PBEsol gives SiO2: α-quartz with 2 O added, structure f2001a an energy referenced to the starting point of -2.56 eV.
PBEsol gives Si: silicon with 1 O and 1 H added, and 1 Si removed, in charge state −1, structure e6172f an energy referenced to the starting point of -0.67 eV.
DFT-r2SCAN predicts that HfO2: the (−111) surface of monoclinic HfO2 with 3 O and 2 H added, structure 83c798 has an energy referenced to the starting point of -1.16 eV.
PBEsol predicts that In2O3: In2O3 with 2 F and 1 H added, in charge state −1, structure 82a1b3 has an energy referenced to the starting point of -0.33 eV.
PBEsol gives AlN: AlN with 1 C and 3 O added, and 1 Al and 2 N removed, in charge state −1, structure 72b102 an energy referenced to the starting point of -1.38 eV.
PBEsol predicts that WS2: monolayer WS2 with 3 W removed, structure 5cc0d0 has an energy referenced to the starting point of -1.10 eV.
PBEsol gives Ru: the Ru(0001) surface with 1 C, 2 N and 2 H added, structure d82bbb an energy referenced to the starting point of -3.72 eV.
PBEsol predicts that SiC: 4H-SiC with 3 Cl and 1 Si added, in charge state +2, structure e10ee6 has an energy referenced to the starting point of -2.45 eV.
PBEsol predicts that ZrO2: monoclinic ZrO2 with 1 C and 2 Si added, and 2 Zr removed, structure 0b00db has an energy referenced to the starting point of -0.87 eV.
DFT-r2SCAN gives Al2O3: the α-Al2O3(0001) surface with 1 F, 1 O and 1 H added, structure a837eb an energy referenced to the starting point of -1.51 eV.
PBEsol predicts that GaN: GaN with 1 C, 1 Ga and 1 O added, and 2 N removed, in charge state +1, structure 6585d8 has an energy referenced to the starting point of 0.12 eV.
PBEsol gives InAs: the InAs(110) surface with 1 O and 2 S added, structure 5fd462 an energy referenced to the starting point of 0.10 eV.
PBEsol gives WSe2: monolayer WSe2 with 2 O added and 1 Se removed, structure e770d3 an energy referenced to the starting point of -0.19 eV.
PBEsol gives Ge: germanium with 2 O added and 1 Ge removed, in charge state −2, structure 028de8 an energy referenced to the starting point of -0.08 eV.